Q: What does PBEsol give for a (11-20) slab of niobium phosphide (P-6m2) (thickness t = 8.3 Å)?
A: The average DOS within approximately ±0.2 eV of the Fermi level is 0.529 states/eV per atom.

Q: What does r²SCAN+rVV10 give for an isolated sheet of Hf1 S1 Sn1 Te3 (Pm) (2 ML) (remark: doubtful)?
A: The average DOS within approximately ±0.2 eV of the Fermi level is 0.204 states/eV per atom.

Task: estimate the r2SCAN result for AuCu3-type YIn3 (Pm-3m).
Answer: average DOS within approximately ±0.2 eV of the Fermi level 0.453 states/eV per atom

Q: What does PBE give for orthorhombic platinum silicide?
A: The average DOS within approximately ±0.2 eV of the Fermi level is 0.238 states/eV per atom.

Q: What does PBE give for a (100) slab of Ge2 Hf1 Sc2 Sr1 (I4mm) (thickness t = 8.5 Å)?
A: The average DOS within approximately ±0.2 eV of the Fermi level is 1.109 states/eV per atom.

Task: estimate the PBEsol result for a (001) slab of MnP-type palladium monogermanide (Pnma) (thickness t = 12.4 Å).
Answer: average DOS within approximately ±0.2 eV of the Fermi level 0.464 states/eV per atom

Task: estimate the LDA result for a (010) slab of beta-tungsten diphosphide (thickness t = 11.2 Å).
Answer: average DOS within approximately ±0.2 eV of the Fermi level 0.396 states/eV per atom

Q: What does PBE give for VSiC2 (P3m1)?
A: The average DOS within approximately ±0.2 eV of the Fermi level is 0.433 states/eV per atom.

Q: What does r²SCAN+SOC give for Ag1 Al2 Cu1 (P-6m2)?
A: The average DOS within approximately ±0.2 eV of the Fermi level is 0.226 states/eV per atom and the Fermi velocity averaged over the Fermi surface is 8.979 10⁵ m/s.

Q: What does PW91 give for the (11-20) surface of RuIr (P-6m2) (8.1 Å film)?
A: The average DOS within approximately ±0.2 eV of the Fermi level is 1.524 states/eV per atom.

Q: What does PBE give for the (11-20) surface of Zr3NbC4 (R-3m) (6.6 Å film)?
A: The average DOS within approximately ±0.2 eV of the Fermi level is 0.367 states/eV per atom.

Q: What does PBE give for a (100) slab of Ge1 Pd1 Pt1 Si1 (Pmn21) (thickness t = 5.4 Å)?
A: The average DOS within approximately ±0.2 eV of the Fermi level is 0.450 states/eV per atom.